First-principles data

Within PBEsol, a Pd-for-Zn substitution (PdZn) in zincblende zinc(II) sulfide (site fraction 1/16) is found to have a total spin moment per cell of 2 μ_B and a maximum site-projected spin moment of 0.759 μ_B. A Zn-for-Pd substitution (ZnPd) in tetragonal Pd2AgSn (No. 123) (site fraction 1/16) was studied in MACE-MPA-0 (machine-learned potential), where its ΔE_sub equals 0.58 eV. trigonal Pb2SnSSe2 (No. 164) was studied in HSE06, where its theoretical width of the largest electronic gap close to E_F equals 0.413 eV and its theoretical E_gap (HOMO-LUMO) equals 0.413 eV. monoclinic Si3Ge2C3 (No. 5) was studied in HSE06 (remark: doubtful: it includes the strain energy of another functional's geometry), where its mixing energy relative to Si5C3 and Ge5C3 in the I-42m structure equals 28.02 meV per atom. Within PBEsol, an orthorhombic RhPt3In(001) slab (No. 63) (thickness t = 5.9 Å) is found to have a theoretical band gap E_g of 0.00 eV. The (10-10) surface of BaNiGa2 (R-3m) (6.0 Å film) was studied in PBEsol, where its surface energy γ equals 1.08 J/m². tetragonal Ti5RhPd4 (No. 123) was studied in r2SCAN+D3(BJ), where its formation energy equals -0.59 eV per atom. an orthorhombic Co2PtCu2(110) slab (No. 71) (thickness t = 4.2 Å) was studied in r2SCAN, where its work function φ equals 5.05 eV.